Computed values

| Compound | Space group | Method | Remark | Energy of mixing from Ag2SnS2Te and Au2SnS2Te in the Cmc21 structure [meV/atom] |
|---|---|---|---|---|
| Ag3AuS4Sn2Te2 | P1 | PET-OMAD-S+D3(BJ) (machine-learned potential) | doubtful: the cell and its end members may not have kept one structure | 3.247 |